Computed values

compound, system, theory, (111) surface energy γ for the lowest-energy termination at the carbon-rich limit [J/m^2], "Φ of the (111) surface (lowest-energy termination, C-rich limit) [eV]"
B1 tantalum carbide, "face: (1 1 1), rich: C", DFT (r2SCAN), 3.31, 4.86